DFT results

## hexagonal SrPdTe (P-6m2, no. 187)
GGA-PBEsol results
volume per atom: 25.9 A^3/atom

## triclinic MgZn3Ge4As8 (P1, no. 1)
r2SCAN meta-GGA results
volume per atom: 23.1 A^3/atom

## La2AgSi (Fm-3m)
r2SCAN meta-GGA results
volume per atom: 26.6 A^3/atom

## monoclinic ScSb3Se2Te4 (Pm, no. 6)
rVV10 results
volume per atom: 31.6 A^3/atom